Within r²SCAN molecular dynamics, a struck Mo lattice atom in MoS2 (polytype 2H, knock-on atom with 6 bonds to S, 150-atom box at 0 K, r2SCAN+rVV10 cell parameters, knock-on direction roughly 3° from [0001] and 48° away from heading toward a bonded neighbor, S atom 4.7 Å ahead lying 0.2 Å off the launch axis, initial kinetic energy 15.7 eV, one simulation) is found to have a t(E_pot,max) of 117.2 fs, a PKA displacement magnitude Δr at maximum E_pot of 2.84 Å, a closest approach between any two molybdenum atoms in the cell of 2.88 Å, a minimum Mo–S pair separation r_min attained in the simulation box of 1.97 Å and a closest approach between any two sulfur atoms in the cell of 2.50 Å.